First-principles data

At the DFT-r2SCAN level, Ge (space group Fd-3m) (under a constant hydrostatic tension of 2 GPa, in tension along [100], other stresses relaxed, stress and strain counted from the hydrostatic state) shows a distance between the Ge-Ge neighbours that the load stretches most (at 27.5% tensile strain) of 2.682 Å, a distance between the Ge-Ge neighbours that the load stretches most (at 30% tensile strain) of 2.697 Å and a distance between the Ge-Ge neighbours that the load stretches most (at 32.5% tensile strain) of 2.707 Å.